RaSeCl (Immm) by r2SCAN+rVV10 → cell volume per atom 36 Å³/atom
NbPd12Sn3 (P4/mmm) by r2SCAN → cell volume per atom 16 Å³/atom
niobium tungsten selenide (NbWSe<sub>4</sub>) (P-6m2) by r2SCAN+rVV10 → cell volume per atom 22 Å³/atom
CsRbGeO<sub>2</sub>S (C2/m) by r2SCAN → cell volume per atom 25 Å³/atom
CoSnSb (F-43m) by r2SCAN → cell volume per atom 20 Å³/atom
cesium silver strontium bromide (CsAgSrBr<sub>4</sub>) (P2<sub>1</sub>/m) by r2SCAN+rVV10 → cell volume per atom 34 Å³/atom
La<sub>2</sub>H<sub>2</sub>TeSe (P-3m1) by r2SCAN → cell volume per atom 21 Å³/atom
niobium vanadium antimonide (Nb<sub>2</sub>VSb) (Ama2) by r2SCAN → cell volume per atom 17 Å³/atom